We ran Quantum ESPRESSO (PBE, charged gate) on the CN-terminated Ge2Si2 slab with an H-passivated back side at −1.7% strain and a sheet electron concentration of 25×10¹² cm⁻² and found that its Stark shift of the gap is 119 meV. We ran DD-r2SCANH with spin-orbit coupling on Br2ClLiSr (Pnma, no. 62) and found that its excess of the least direct gap over the band gap by DD-r2SCANH is 0.00 eV. We ran our DFT code (r2SCAN) on ZnTe, doped with 10^17.63 cm⁻³ P, grown at 720 °C with anion share 1 and found that its log10 of the holes per cm³ is 18.83, its acceptor level is 0.0447 eV, its log10 of the compensating charge per cm³ is 12.4 and its supersaturation is -0.231 eV. When the (100) surface of LaYTe3 (Pnma) is calculated with r2SCAN+rVV10, the surface energy is 0.68 J/m². When BRh4 (Pm-3m, no. 221) is calculated with PBE, the volume is 13.3 Å³ per atom. When RbLiLa2O4 (R3m) is calculated with r²SCAN, the formation energy is -2.85 eV per atom. When F6NaScTl2 (Fm-3m, no. 225) is calculated with r2SCAN+rVV10, the hole self-trapping energy is 1.25 eV, the depth of the self-trapped hole's level is 3.24 eV and the hole hopping barrier is 0.57 eV. When a neutral Al vacancy in ZnAl2Se4 (I-4) is calculated with r²SCAN, the change of the net moment by a vacancy is 1 μB. We ran r²SCAN on a (001) slab of CaHf2Pt2 (I4/mmm, no. 139) (terminated at a different atomic plane) and found that its surface energy is 1.39 J/m². When parascandolaite (F3KMg) is calculated with G0W0@r2SCAN, the least direct gap by G0W0 from r2SCAN is 12.86 eV and the excess of the least direct gap over the band gap by G0W0 from r2SCAN is 0.33 eV. We ran r²SCAN on CoNiSi (Pnma) and found that its density is 7.58 g/cm³, its energy above competing phases is 6 meV/atom, its cohesive energy is 5.10 eV/atom and its states at Fermi level is 0.53 per eV per atom. When a (201) slab of InPt2Zr2 (P4/mbm, no. 127) is calculated with RPBE, the energy of CH4's fragments side by side in RPBE is 0.44 eV.